We ran r²SCAN+rVV10 on TlHg3O2F3 in C2 and found that its magnetic moment is 0.00 Bohr magnetons per atom.
When Ba3Zr2Os2O12 in Pn-3m is calculated with r²SCAN, the maximum on-site magnetic moment is 1.28 μB, the volume magnetization μ_0M is 0.00 T and the magnetic energy difference ΔE = E_other − E_FM (lowest-energy other order) is -120.3 meV per magnetic atom.